Computed values

According to DD-PBE0 on HSE06 geometries, a Ge-vacancy complex (Vac_Si–Ge_Si) in c-silicon (charge -1, spin 3/2, about C3v symmetry, nucleus: Si with 4 Si at 2.36 to 2.37 Å, 2.37 Å from the atom with the most spin, mean of 3 alike) (remark: the ground state is unsure) has a net spin on the atom (in its Voronoi cell) of 0.045 electrons.
According to PBEsol on HSE06 geometries, a C interstitial (C_i) in baddeleyite-type hafnium oxide (charge +3, spin 1/2, about C1 symmetry, nucleus: Hf with 7 O at 2.01 to 2.33 Å, 4.52 Å from the atom with the most spin) (remark: this charge is never the stable one) has a net spin on the atom (in its Voronoi cell) of 0.007 electrons.
According to DD-PBE0 on HSE06 geometries, Pt on Si's site in beta-Si3N4 [P63/m] (charge +1, spin 1/2, about Cs symmetry, nucleus: Si with 4 N at 1.72 to 1.73 Å, 3.15 Å from the atom with the most spin, mean of 2 alike) has a net spin on the atom (in its Voronoi cell) of 0.007 electrons.
According to hybrid DFT (HSE06), a vacancy of Si in 4H-SiC [P63mc] (4H polytype, charge -1, spin 3/2, on the hexagonal site of Si, about C3v symmetry, nucleus: Si with 4 C at 1.89 Å, 4.66 Å from the atom with the most spin, mean of 3 alike) has a net spin on the atom (in its Voronoi cell) of 0.004 electrons, a net p spin on the atom (in its PAW sphere) of 0.002 electrons and a net d spin on the atom (in its PAW sphere) of 0.001 electrons.